SrAgAuSn2 (space group I-4m2) was studied in r2SCAN, where its tin 5p occupation number per atom equals 3.3 and its DOS-weighted average of E − EF over occupied Sn 5p states equals -2.74 eV.
Ca₂ScHfO₆ (space group P2₁/c) was studied in r2SCAN, where its scandium 3d occupation number per atom equals 1.2, its DOS-weighted average of E − EF over occupied Sc 3d states equals -2.18 eV, its hafnium 5d occupation number per atom equals 1.8, its DOS-weighted average of E − EF over occupied Hf 5d states equals -2.64 eV, its oxygen 2p occupation number per atom equals 5.0 and its DOS-weighted average of E − EF over occupied O 2p states equals -1.58 eV.
Within r2SCAN, Ce3Ru4Al12 (space group P63/mmc) is found to have an aluminum 3p occupation number per atom of 2.0 and a DOS-weighted average of E − EF over occupied Al 3p states of -3.36 eV.
KLaS₂ (space group R3̄m) was studied in r²SCAN+rVV10, where its potassium 3p occupation number per atom equals 6.0, its centre of gravity of the occupied K 3p states with respect to the top of the valence band equals -12.36 eV, its lanthanum 5d occupation number per atom equals 1.7, its lanthanum 4f occupation number per atom equals 0.2, its centre of gravity of the occupied La 4f states with respect to the top of the valence band equals -0.52 eV and its sulfur 3p occupation number per atom equals 4.9.
Ca4Bi2N (space group I4/mmm) was studied in r²SCAN+rVV10, where its bismuth 6s occupation number per atom equals 1.8, its DOS-weighted average of E − EF over occupied Bi 6s states equals -9.69 eV, its bismuth 6p occupation number per atom equals 4.7, its DOS-weighted average of E − EF over occupied Bi 6p states equals -1.01 eV, its nitrogen 2p occupation number per atom equals 4.8 and its DOS-weighted average of E − EF over occupied N 2p states equals -1.25 eV.
K₂EuO₃ (space group C2/c) was studied in r2SCAN, where its potassium 3p occupation number per atom equals 6.0, its centre of gravity of the occupied K 3p states with respect to the top of the valence band equals -12.48 eV, its europium 5d occupation number per atom equals 1.3, its centre of gravity of the occupied Eu 5d states with respect to the top of the valence band equals -2.08 eV, its europium 4f occupation number per atom equals 6.1 and its centre of gravity of the occupied Eu 4f states with respect to the top of the valence band equals -1.26 eV.
Within r2SCAN, GdGa6 (space group P4/nbm) is found to have a gadolinium 5d occupation number per atom of 2.2, a DOS-weighted average of E − EF over occupied Gd 5d states of -2.60 eV, a gadolinium 4f occupation number per atom of 7.0, a DOS-weighted average of E − EF over occupied Gd 4f states of -5.75 eV, a gallium 4s occupation number per atom of 1.0 and a DOS-weighted average of E − EF over occupied Ga 4s states of -6.56 eV.
Within r2SCAN, ScInAl2 (space group P4/mmm) is found to have a scandium 3d occupation number per atom of 2.2, a DOS-weighted average of E − EF over occupied Sc 3d states of -2.06 eV, an indium 5s occupation number per atom of 1.0, a DOS-weighted average of E − EF over occupied In 5s states of -6.44 eV, an indium 5p occupation number per atom of 2.2 and a DOS-weighted average of E − EF over occupied In 5p states of -3.81 eV.
La₈Si₅Bi (space group I4̄) was studied in r2SCAN, where its bismuth 6s occupation number per atom equals 1.5, its DOS-weighted average of E − EF over occupied Bi 6s states equals -10.88 eV, its bismuth 6p occupation number per atom equals 3.6 and its DOS-weighted average of E − EF over occupied Bi 6p states equals -2.45 eV.
Within r2SCAN, BaNiSi (space group Cmce) is found to have a barium 5p occupation number per atom of 6.0, a DOS-weighted average of E − EF over occupied Ba 5p states of -13.76 eV, a nickel 3d occupation number per atom of 8.9, a DOS-weighted average of E − EF over occupied Ni 3d states of -2.05 eV, a silicon 3p occupation number per atom of 3.6 and a DOS-weighted average of E − EF over occupied Si 3p states of -2.36 eV.
KBaLaF6 (space group P-6) was studied in r2SCAN, where its lanthanum 4f occupation number per atom equals 0.2, its centre of gravity of the occupied La 4f states with respect to the top of the valence band equals -0.99 eV, its fluorine 2p occupation number per atom equals 5.7 and its centre of gravity of the occupied F 2p states with respect to the top of the valence band equals -0.86 eV.
V3MoCr2 (space group P4/mmm) was studied in r2SCAN, where its vanadium 3d occupation number per atom equals 3.9, its DOS-weighted average of E − EF over occupied V 3d states equals -1.58 eV, its molybdenum 4d occupation number per atom equals 5.4, its DOS-weighted average of E − EF over occupied Mo 4d states equals -2.23 eV, its chromium 3d occupation number per atom equals 5.2 and its DOS-weighted average of E − EF over occupied Cr 3d states equals -1.61 eV.
Ca₆PdIn₃ (space group P2₁/m) was studied in r2SCAN, where its palladium 4d occupation number per atom equals 9.7, its DOS-weighted average of E − EF over occupied Pd 4d states equals -2.79 eV, its indium 5s occupation number per atom equals 1.5, its DOS-weighted average of E − EF over occupied In 5s states equals -5.21 eV, its indium 5p occupation number per atom equals 3.1 and its DOS-weighted average of E − EF over occupied In 5p states equals -1.38 eV.
Within r2SCAN, Ag₄Au₃In (space group Immm) is found to have a silver 4d occupation number per atom of 9.9, a DOS-weighted average of E − EF over occupied Ag 4d states of -4.74 eV, a gold 5d occupation number per atom of 9.7, a DOS-weighted average of E − EF over occupied Au 5d states of -4.61 eV, an indium 5s occupation number per atom of 1.4 and a DOS-weighted average of E − EF over occupied In 5s states of -5.92 eV.
Cs₂PdAs₂ (space group Cmcm) was studied in r²SCAN+rVV10, where its cesium 5p occupation number per atom equals 5.9, its centre of gravity of the occupied Cs 5p states with respect to the top of the valence band equals -9.55 eV, its palladium 4d occupation number per atom equals 9.3, its centre of gravity of the occupied Pd 4d states with respect to the top of the valence band equals -2.29 eV, its arsenic 4s occupation number per atom equals 1.7 and its centre of gravity of the occupied As 4s states with respect to the top of the valence band equals -10.32 eV.
Within r2SCAN, Y₃AsP₂ (space group I4/mmm) is found to have an yttrium 4d occupation number per atom of 1.9, an arsenic 4s occupation number per atom of 1.5, a DOS-weighted average of E − EF over occupied As 4s states of -10.32 eV, an arsenic 4p occupation number per atom of 4.0, a DOS-weighted average of E − EF over occupied As 4p states of -2.19 eV and a phosphorus 3p occupation number per atom of 4.0.
Ba₄RhPt (space group P2₁/c) was studied in r2SCAN, where its barium 5p occupation number per atom equals 6.0, its DOS-weighted average of E − EF over occupied Ba 5p states equals -13.84 eV, its rhodium 4d occupation number per atom equals 9.1, its DOS-weighted average of E − EF over occupied Rh 4d states equals -1.47 eV, its platinum 5d occupation number per atom equals 9.5 and its DOS-weighted average of E − EF over occupied Pt 5d states equals -2.72 eV.
Sc₈Ga₂Al (space group Immm) was studied in r2SCAN, where its scandium 3d occupation number per atom equals 1.9, its DOS-weighted average of E − EF over occupied Sc 3d states equals -1.17 eV, its gallium 4s occupation number per atom equals 1.3, its DOS-weighted average of E − EF over occupied Ga 4s states equals -6.58 eV, its gallium 4p occupation number per atom equals 2.9 and its DOS-weighted average of E − EF over occupied Ga 4p states equals -2.02 eV.
La₂YS₃ (space group P3̄m1) was studied in r2SCAN, where its lanthanum 5d occupation number per atom equals 2.1, its lanthanum 4f occupation number per atom equals 0.2, its DOS-weighted average of E − EF over occupied La 4f states equals -2.37 eV, its yttrium 4d occupation number per atom equals 2.0, its sulfur 3p occupation number per atom equals 4.5 and its DOS-weighted average of E − EF over occupied S 3p states equals -4.92 eV.
Cs₂RuTe₃O₁₂ (space group R3̄m) was studied in r2SCAN, where its cesium 5p occupation number per atom equals 6.0, its centre of gravity of the occupied Cs 5p states with respect to the top of the valence band equals -7.03 eV, its ruthenium 4d occupation number per atom equals 5.7, its centre of gravity of the occupied Ru 4d states with respect to the top of the valence band equals -3.54 eV, its tellurium 5s occupation number per atom equals 0.7 and its centre of gravity of the occupied Te 5s states with respect to the top of the valence band equals -11.15 eV.
Within r2SCAN, TiAsSe (space group Immm) is found to have a selenium 4p occupation number per atom of 4.5 and a DOS-weighted average of E − EF over occupied Se 4p states of -3.26 eV.
YBi₇Ti₆O₂₄ (space group P1) was studied in r2SCAN, where its yttrium 4d occupation number per atom equals 1.1, its centre of gravity of the occupied Y 4d states with respect to the top of the valence band equals -3.12 eV, its bismuth 6s occupation number per atom equals 1.8, its centre of gravity of the occupied Bi 6s states with respect to the top of the valence band equals -8.16 eV, its bismuth 6p occupation number per atom equals 1.3 and its centre of gravity of the occupied Bi 6p states with respect to the top of the valence band equals -3.79 eV.
Li₃Al₂RhO₆ (space group C2/m) was studied in r2SCAN, where its aluminum 3p occupation number per atom equals 0.6, its centre of gravity of the occupied Al 3p states with respect to the top of the valence band equals -5.31 eV, its rhodium 4d occupation number per atom equals 7.4, its centre of gravity of the occupied Rh 4d states with respect to the top of the valence band equals -2.16 eV, its oxygen 2p occupation number per atom equals 5.2 and its centre of gravity of the occupied O 2p states with respect to the top of the valence band equals -3.93 eV.
Sc₂W₄Al₃C₃ (space group C2/c) was studied in r2SCAN, where its scandium 3d occupation number per atom equals 1.9, its DOS-weighted average of E − EF over occupied Sc 3d states equals -2.48 eV, its tungsten 5d occupation number per atom equals 4.9, its DOS-weighted average of E − EF over occupied W 5d states equals -3.62 eV, its aluminum 3p occupation number per atom equals 2.4 and its DOS-weighted average of E − EF over occupied Al 3p states equals -3.56 eV.